compound	case	functional	remark	quadrupole interaction constant C_Q of the ⁷¹Ga nucleus [MHz]
amorphous indium gallium oxide with an atomic In:Ga ratio of 1:5	Ga atom (bonded to 4 O; 3.76 Å from the defect) at an O vacancy holding one H (charge -1; as H on metal; the missing O was bonded to 3 Ga; nearest metals Ga at 1.4 Å, Ga at 1.9 Å, Ga at 2.0 Å, Ga at 3.2 Å and Ga at 3.5 Å)	LAK on r²SCAN geometries	such values missed their lab check; a learned potential made the glass; metals trap two of the electrons, and in HSE06 such forms are almost never as stable as charge +1	29.9
amorphous gallium zinc oxide with an atomic Ga:Zn ratio of 2:1	Ga atom (bonded to 5 O at 1.83 to 2.13 Å), quenched structure 7, no defects	r²SCAN with semicore states	such values missed their lab check; a learned potential made the glass	26.4
amorphous gallium zinc oxide with an atomic Ga:Zn ratio of 5:1	Ga atom (bonded to 5 O at 1.88 to 2.07 Å), quenched structure 5, no defects	r²SCAN with semicore states	such values missed their lab check; a learned potential made the glass	9.6
a-Ga$_2$O$_3$	Ga atom (bonded to 5 O at 1.82 to 2.18 Å), quenched structure 7, no defects	LAK on r²SCAN geometries	such values missed their lab check; a learned potential made the glass	-20.9
a-InGaZnO (In:Ga:Zn = 1:4:1)	Ga atom (bonded to 5 O; 3.25 Å from the defect) at interstitial H (charge +1; as a hydroxyl; nearest metals Zn at 2.5 Å, Ga at 2.6 Å, In at 2.6 Å, Ga at 2.8 Å and Ga at 2.8 Å)	LAK on r²SCAN geometries	such values missed their lab check; a learned potential made the glass; includes a lasting rearrangement of the glass	-37.6